Simulation summary

Q: What does r2SCAN give for HfMoSn4 (I4/mcm)?
A: The unscreened plasma frequency is 2.66 eV, the r.m.s. Fermi speed is 6.33 ×10⁵ m/s, the ρλ is 46.1 ×10⁻¹⁶ Ω m², the plasma frequency along the direction where it is lowest is 2.65 eV, the largest principal plasma frequency is 2.70 eV and the resistivity–mean free path product along the best axis is 44.5 ×10⁻¹⁶ Ω m².

Q: What does r2SCAN give for ZrAgAu (P-6m2)?
A: The unscreened plasma frequency is 5.28 eV, the r.m.s. Fermi speed is 5.56 ×10⁵ m/s, the ρλ is 10.4 ×10⁻¹⁶ Ω m², the plasma frequency along the direction where it is lowest is 4.83 eV, the largest principal plasma frequency is 6.08 eV and the resistivity–mean free path product along the best axis is 7.95 ×10⁻¹⁶ Ω m².

Task: estimate the r2SCAN result for Mg4Ga2Al5 (P2/m).
Answer: unscreened plasma frequency 7.45 eV, r.m.s. Fermi speed 10.2 ×10⁵ m/s, ρλ 9.62 ×10⁻¹⁶ Ω m², plasma frequency along the direction where it is lowest 7.13 eV, largest principal plasma frequency 7.63 eV and resistivity–mean free path product along the best axis 9.08 ×10⁻¹⁶ Ω m²

Q: What does r2SCAN give for Zr10Sn3Sb3 (P-62m)?
A: The unscreened plasma frequency is 2.42 eV, the r.m.s. Fermi speed is 2.98 ×10⁵ m/s, the ρλ is 28.1 ×10⁻¹⁶ Ω m², the plasma frequency along the direction where it is lowest is 1.51 eV, the largest principal plasma frequency is 3.62 eV and the resistivity–mean free path product along the best axis is 14.6 ×10⁻¹⁶ Ω m².